{"compound": "WZrTe4", "space_group": "Pmn21, #31", "method": "PBE+D3(BJ)", "formation energy [eV/atom]": -0.36}
{"compound": "PtAs", "space_group": "P63/mmc, #194", "system": "Ge_As, 25% Ge substitution", "method": "r²SCAN+rVV10", "density of states within about 0.4 eV of the Fermi level [states/eV per atom]": 0.421}